Task: estimate the r2SCAN+rVV10 result for a short-circuited capacitor of tetragonal P4mm KNbO3(001) with Ir-terminated IrAl(001) electrodes (16 cation planes thick, NbO2 bottom and KO top terminations, IrAl electrodes in the CsCl structure coherently strained to the film, atomically sharp monodomain model, upward polarization (toward the top interface), layer index counted from the interface P points away from) (remark: not checked against measurements; the electrode is strained by up to 6.1%).
Answer: out-of-plane polar cation-anion offset in cation plane 13 0.14 Å, out-of-plane polar cation-anion offset in cation plane 14 0.06 Å, out-of-plane polar cation-anion offset in cation plane 15 0.15 Å and out-of-plane polar cation-anion offset in cation plane 16 -0.27 Å

Q: What does r2SCAN give for Sn_N in trigonal divanadium nitride (V2N) (P-31m) (most favorable crystallographically distinct site, rich conditions limited only by the pure elements or spontaneous vacancies, no other intermetallics or compounds included) (remark: not checked against measurements)?
A: The solution energy (V-rich, Sn from bulk Sn) is 5.92 eV and the solution energy (N-rich, Sn from bulk Sn) is 9.21 eV.

Task: estimate the HSE06 result for the Si_Ge–Al_Ge center in alpha-quartz germanium oxide (charge 0, spin 1/2, about C1 symmetry, nucleus: O with 1 Al at 1.72 Å and 1 Ge at 1.72 Å, 2.68 Å from the atom with the most spin) (remark: HSE06, which gave the structure, may spread the hole too far).
Answer: principal ¹⁷O hyperfine value (smallest in size) 4.78 MHz, principal ¹⁷O hyperfine value (middle in size) 4.88 MHz, principal ¹⁷O hyperfine value (largest in size) -54.4 MHz and core-polarization part of the isotropic ¹⁷O hyperfine coupling 16.6 MHz

Q: What does B3LYP-D4/C-PCM give for SiGe cluster Si(OH)3-Ge(SiH3)3, first transition state of aqueous Si-Ge bond oxidation by H2O2 (3 further explicit waters, etchant at 1 mol/L, multistep oxidation; at this point: Si-O forms and H transfer)?
A: The Si-Ge distance (bond to the leaving group) is 2.414 Å, the magnitude of the imaginary frequency is 507 cm-1, the Si-O distance (forming bond) is 2.010 Å and the angle between the forming bond and the bond to the leaving group is 83 degrees.

Task: estimate the LAK on r2SCAN geometries result for a Zn atom (bonded to 5 O; 2.81 Å from the defect) at an O vacancy holding two H (charge +2; as one H on metal and a hydroxyl; the missing O was bonded to 2 Ga and 1 Zn; nearest metals Ga at 1.7 Å, Zn at 2.1 Å, Ga at 2.9 Å, Ga at 3.1 Å and Zn at 3.3 Å) in amorphous In-Ga-Zn oxide (In:Ga:Zn = 1:2:1) (remark: such values missed their lab check; a learned potential made the glass; includes a lasting rearrangement of the glass).
Answer: quadrupole coupling C_Q of ⁶⁷Zn -7.4 MHz

Q: What does r2SCAN+rVV10 give for the reaction O-H* + SiH2Me2 → O-SiHMe2* + H2 (first ligand exchange) on α-cristobalite SiO2(101) surface with 4.9 single silanol groups/nm² (cell area 1.63 nm²) (remark: charges from the smooth valence density)?
A: The Bader charge of the reacting O atom at the transition state is -1.52 e and the Bader charge of the reacting Si atom at the transition state is 2.76 e.

Task: estimate the HSE06 result for Pt on Ge's site in diamond-cubic Ge (Fd-3m) (at the measured lattice, charge +1, spin 1/2, about C3v symmetry, nucleus: Pt with 4 Ge at 2.41 Å, part of the defect and with the most spin) (remark: transition-metal guests' couplings missed their lab check; sensitive to the k-mesh; rough, as it's sensitive to the k-mesh; the orbital term is left out, and may be large).
Answer: axial ¹⁹⁵Pt hyperfine coupling b (A∥ = a + 2b) 256 MHz

Task: estimate the optB88-vdW//rev-vdW-DF2 result for the Co(CH2CHCH2)(CO)3 + O → Co(CH2CHCH)(CO)3 + OH reaction with all species adsorbed on Co(0001) (remark: this method puts whole depositions too far uphill; a ligand is bound by another atom than usual).
Answer: reaction energy (each species adsorbed separately) 0.01 eV